Computed values

- V2LiO4 (P21/m, monoclinic), -3% uniaxial strain along [001]: DFT-PBE computed energy band gap 0.00 eV
- RbSO2F (P21/m, monoclinic), +2% biaxial strain in the (001) plane, other dimensions held: mBJ computed energy band gap 5.94 eV
- Ge2As2Te5 (P-3m1, trigonal), -1.6% biaxial strain in the (0001) plane: DFT (LDA) average volume per atom 25.4 Å^3/atom
- Zn3Hg2SeTe4 (Imm2, orthorhombic), +3% biaxial strain in the (001) plane: DFT (LDA) (remark: doubtful) strain energy per atom 8.061 meV atom⁻¹